Simulation summary

1. gas-phase dissociation GeHMe3⁺ → GeHMe2 + CH3⁺: ωB97M-V//ωB97X-D3(BJ) (remark: not checked against measurements) dissociation energy at 0 K 3.86 eV
2. amorphous-phase InGaZnO4, O atom (bonded to 2 In and 2 Zn; 3.63 Å from the defect) at an O vacancy (charge 0; the missing O was bonded to 3 In and 1 Zn; nearest metals Zn at 1.6 Å, In at 1.6 Å, In at 2.3 Å, In at 2.5 Å and Ga at 3.6 Å): HSE06 on r2SCAN geometries (remark: such values missed their lab check; a learned potential made the glass; the sign means little, as η is near 1) nuclear quadrupole coupling constant C_Q of ¹⁷O 2.84 MHz
3. CH2CHN adsorbed on Al/Ni-terminated NiAl(110): RPBE//rev-vdW-DF2 (remark: the same calculation in rev-vdW-DF2 missed its lab check) formation energy referenced to gas-phase CH4, NH3 and H2 3.47 eV
4. rearranged form of amorphous SiO2 with F, one impact of a neutral 35 eV Ar atom, incident along the normal, aimed at a point 0.1 Å from the middle of the widest gap between the top atoms, on a line that passes 1.84 Å from F 0.5 Å below the top and 1.56 Å from O 1.2 Å below the top, slab at 0 K, at the moment of the greatest force on the projectile: r2SCAN meta-GGA (remark: not checked against measurements; one trajectory, not a mean; a learned potential made the glass) potential energy with respect to the substrate at rest and the projectile at infinite separation 17.03 eV
5. zircon-type HfSiO4, point defect N(O), energetically preferred configuration in each charge state: DD-r2SCAN (remark: not checked against measurements) P_min (q = -1, EF at VBM), lowest principal value of the elastic dipole tensor Pij (P > 0 for expansion) 3.6 eV, median eigenvalue of Pij for q = -1 and EF = Ev (positive = lattice expansion) 4.3 eV, largest elastic dipole eigenvalue at charge -1, Fermi energy at the valence-band maximum (positive if the lattice expands) 7.7 eV
6. clean α-Al2O3(0001) surface, etch step Cl2(g) → Cl (on 1 Al) + Cl (on 1 O) (Cl2 breaking its Cl-Cl bond), 1.37 nm² slab cell: ωB97M-V//r2SCAN+rVV10 (remark: not checked against measurements) energy barrier from the adsorbed state 0.43 eV, transition-state energy relative to the separated reactants 0.06 eV, backward reaction barrier 0.97 eV
7. aqueous Si-Si bond oxidation reaction Si(SiH3)2(OH)-SiH3 + H2O2 (cluster model of silicon), 1 further explicit water, etchant at 1 mol/L, an alternative to the lowest path found, one-step oxidation: r2SCAN-D4/SMD//B3LYP-D4 (remark: this method missed its lab check) ΔG‡(25 °C, largest rise from reactants or any earlier minimum) 72.0 kJ/mol
8. amorphous IrSi, melt-quenched: DFT (PBEsol) (remark: a learned potential made the glass) representative Ir-to-nearest-Ir distance 2.78 angstrom, typical Ir–Si distance (closest Si to each Ir) 2.35 angstrom, representative Si-to-nearest-Si distance 2.67 angstrom
9. rutile TiO2 with 2 Ti replaced by Al and 1 oxygen vacancy in a supercell of 16 formula units, energetically most favorable arrangement found, (110) epilayer strained to match RuO2, Cm space group, axes of the rutile parent cell with a ≤ b, single-domain fixed-cell response at 0 K: r2SCAN+rVV10 with PBEsol's Born charges and ε∞ (remark: this method missed its lab check; the rutile cell can't hold a distortion that may lower it; for one orientation of the dopants; the cell is polar, so this may be a frozen ferroelectric's response; undoped rutile TiO2 comes out much too soft) smallest principal value of the zero-frequency dielectric tensor 63.1, median eigenvalue of the static permittivity tensor εs 64.8, largest principal zero-frequency dielectric constant 78.8
10. O vacancy near the interface of SiO2 on 4H-SiC, polar (0001)/(000-1) faces, 0.7 Å into the amorphous SiO2 from interface 2, the C face, (000-1), of 4H-SiC against SiO2, at a site bonded to 1 C + 1 Si: HSE06 hybrid DFT (remark: one site in one model; one charge is only metastable; the defect moves or rebonds away from this site; this method missed its lab check; includes rebonding) vertical transition level for charge -2 to -1 above the VBM of 4H-SiC 2.07 eV, reorganisation energy released in charge state -1 after vertical charge transition from -2 1.19 eV, ΔQ = (Σ mi ΔR_i²)^½ between charge states -1 and -2 3.5 amu^½ Å
11. amorphous In-Ga-Zn-O (In:Ga:Zn = 4:2:3), O atom (bonded to 1 In, 1 Ga and 1 Zn; 2.55 Å from the defect) at an O vacancy (charge +2; the missing O was bonded to 1 In, 1 Ga and 1 Zn; nearest metals Zn at 2.0 Å, Ga at 2.5 Å, In at 2.5 Å, Zn at 3.2 Å and Ga at 3.6 Å): LAK on r2SCAN geometries (remark: such values missed their lab check; a learned potential made the glass) nuclear quadrupole coupling constant C_Q of ¹⁷O 5.00 MHz
12. polar Pca2₁ phase of Hf0.5Zr0.5O2 with 6.25 cat.% Ti, (001) layer under equibiaxial strain of -1%, one Hf15Zr15Ti2O64 special quasi-random cell, domain-wall-free switching through Pbcm with oxygen displaced across the cation layers: r2SCAN+rVV10 volume per cation at the transition state 32.24 Å³, calculated E_gap (at the transition state) 3.53 eV
13. L12 ZrRh3: RPBE + Boltzmann transport (remark: the same calculation in r2SCAN missed its lab check) electron mean free path at 295 K, ρλ/ρph 5.45 nm, current-weighted electron MFP at 295 K 6.55 nm
14. cubic SrTiO3 (Pm-3m), As on Sr's site: HSE06 hybrid DFT (remark: a further charge may be stable) highest stable charge state 1 e, lower limit of the stable charge states 0.00 e
15. gallium-doped wurtzite Al0.67Sc0.33N (33.3% of cation sites), zero stress, single Sc16Al16Ga16N48 SQS, homogeneous polarization switching via the nonpolar h-BN-like phase: r2SCAN+rVV10 (remark: not checked against measurements) transition-state energy for polarization switching, relative to the initial polar state 149.6 meV per formula unit, E_reversed − E_initial (dopants fixed in place) 0.6 meV per formula unit
16. uncovered (111) face of CoSi2 with a terminal silicon–cobalt–silicon trilayer, C atom (in C8H21N2Si; bonded to N and 3 C; C-N 1.48 Å, C-C 1.52 to 1.53 Å) of reacted SiH2(NHtBu)2 (split into C8H21N2Si (on Co and Si) and H (on Co and Si)), coverage 0.91 × 10¹⁴ cm⁻²: r2SCAN ΔSCF on r2SCAN+rVV10 geometries (remark: not checked against measurements; other products may be lower) initial-state part of the C 1s shift (relative to C bonded to N and 3 C in gaseous SiH2(NHtBu)2, after adding the adsorbate-free surface's work function) 1.41 eV
17. ZrO2 (Pca2_1, no. 29), point defect Au(i): r2SCAN meta-GGA (remark: this charge state isn't settled) net atomic charge of Au from Bader analysis, defect charge state -3 -0.66 e
18. gas-phase reaction SiCl3OCH(CH2N(CH3)2)(CH3) → CH3N(CH2)CH3 + SiCl3OCHCH3: a collision-limit estimate on r2SCAN-D4//PBE0-D3(BJ) with Lindemann falloff (remark: not checked against measurements) log k upper limit (base 10, k in s⁻¹) at 300 °C and 100 Pa N2 -5.7
19. Mo2N (I4_1/amd, no. 141), vacancy-assisted Ta migration, on the Mo sublattice, in a pair with one Mo vacancy: optB86b-vdW on r2SCAN geometries (remark: the same calculation in r2SCAN missed its lab check; the host's order may not be its lowest; the perfect host can distort, which makes this less sure; a lower path may be missing) Ea for diffusion at constant cv 2.59 eV
20. TiCl3* on Si-terminated C54-TiSi2(111): RPBE//rev-vdW-DF2 (remark: the same calculation in rev-vdW-DF2 missed its lab check on binding energies) harmonic free energy of adsorption at 10 Pa and 200 °C 0.42 eV, harmonic free energy of adsorption at 10 Pa and 300 °C 0.68 eV, harmonic free energy of adsorption at 10 Pa and 400 °C 0.93 eV
21. gas-phase reaction GeMe3Cl → GeMe2Cl + Me: ωB97M-V//PBE0-D3(BJ) bond dissociation enthalpy, ΔH_298 334.9 kJ/mol, ΔG_rxn at 298 K and 1 bar 284 kJ/mol, ΔG_rxn at 500 K and 1 bar 249 kJ/mol, ΔG_rxn at 700 K and 1 bar 214 kJ/mol
22. MgNiGe (Pnma, no. 62): TASK (remark: not checked against measurements) ballistic-limit conductance per cross-sectional area, current crossing the (111) plane 0.592 ×10¹⁵ S/m², orientation-averaged ballistic conductance per unit area 0.530 ×10¹⁵ S/m²
23. Si(100)(2×1) with 0.5 ML OH and 0.5 ML H paired on each dimer, with OH confined to one side of the row, C atom (in C5H9N2, which has no bond to the surface; bonded to 3 H and N; C-N 1.46 Å) of reacted 1,3-dimethylimidazol-2-ylidene (turned into C5H9N2 (with H from the slab, with no bond to the surface)), coverage 0.85 × 10¹⁴ cm⁻²: r2SCAN+rVV10 (remark: other products may be lower) bonded C–H distance 1.09 angstrom, height along the surface normal, measured from the adsorbate-free slab's topmost heavy atom 1.1 angstrom
24. MgAl2O4 spinel, point defect As(O): HSE06 hybrid DFT (remark: the host's gap may be too narrow; not checked against measurements) (+/0) defect level above the top of the valence band 3.60 eV, donor ionization energy (+/0) 3.58 eV, acceptor ionization energy (0/−) 4.24 eV, (0/−) defect level below the bottom of the conduction band 2.95 eV
25. 4H-SiC (P63mc) with Al on 6.25% of the Si sites (3.0×10²¹ cm⁻³), periodic array of neutral dopants, site beside 4 C (hexagonal), at the undoped r2SCAN lattice, site symmetry 3m, no spin-orbit coupling: LAK on r2SCAN geometries (remark: not checked against measurements; another form is close in energy, and other methods may prefer it) no. of itinerant holes per dopant atom 1
26. β-PdCl2 (R-3): RPBE//rev-vdW-DF2 (remark: not checked against measurements; counts from a falsely ferromagnetic state of an element; has imaginary modes) heat of formation at 298 K from solid palladium and Cl2 gas at 1 bar, with harmonic phonons -0.421 eV per atom
27. asymmetric coincidence-site-lattice boundary Σ23 (5 -14 3)/(-5 -13 6) in bcc Mo, misoriented by 40.5°, with interstitial O, site 27 of 86, sorted from most to least stable with an ML potential, 0.66 solute atoms nm⁻²: LAK + Landauer transport (remark: the same calculation in r2SCAN missed its lab check on pure metals' clean boundaries) impurity-induced excess boundary resistance (resistance × area) 0.047 fΩ m², RA 1.02 fΩ m², electron reflection coefficient R (mean), (5 -14 3) side incidence 54.9 %, electron reflection coefficient R (mean), (-5 -13 6) side incidence 54.1 %, ballistic Landauer conductance per unit area 0.5332 ×10¹⁵ S/m²
28. bare Ir(111), O atom (bonded to Mo) of intact adsorbed MoO2Cl2, coverage 0.98 per nm²: r2SCAN on r2SCAN+rVV10 geometries (remark: partly dissociated, with a bond stretched by over 18%; at best metastable, as a reacted form is lower) O Bader charge (ground state) -0.76 e, Bader atomic charge q(O) in the core-hole final state, hole charge counted -0.57 e, ΔN_Bader of the adsorbate (core-hole state minus ground state, overestimates charge transfer) 0.88
29. gaseous PtH(CH3)2(OH): ωB97X-D3(BJ) μ 2.40 D
30. YB12 (Fm-3m, no. 225), crystal structure from r2SCAN: PBEsol + Boltzmann transport with a constant mean free path (remark: the same calculation in r2SCAN missed its lab check) apparent carrier concentration from the magnitude of the mean Hall coefficient at 295 K 1.31 ×10²² cm⁻³, carrier Hall mobility normalised to a mean free path of 1 nm at 295 K 2.55 cm²/(V s)
31. the aqueous cleavage of the Ge-H bond of Ge(SiH3)3-H (a cluster model of SiGe) by HF2⁻, 3 further explicit waters, etchant at 1 mol/L, direct path with no adduct: ωB97M-V/SMD//B3LYP-D4 (remark: this method missed its lab check; the change with temperature is unreliable; ωB97M-V's barriers for Ge and SiGe are far above those from measured etch rates) ΔG‡(80 °C, largest rise from reactants or any earlier minimum) 148.4 kJ/mol, log10 of the reaction rate per bond in 1/s from the Eyring equation at 80 °C with 1 M etchant -9.1
32. vacancy-compensated Ni-doped ZrO2 (monoclinic, P21/c) with 6.25% Ni on cation sites and 3.12% vacancies on O sites, stress-free, Zr30Ni2O62 SQS supercell, one configuration: HSE06 on r2SCAN+rVV10 geometries (remark: not checked against measurements) HOMO offset relative to the polar orthorhombic Pca2_1 phase, with levels aligned at the anions -0.08 eV, conduction band minimum relative to that of the polar Pca21 phase (aligned at the anions) -0.08 eV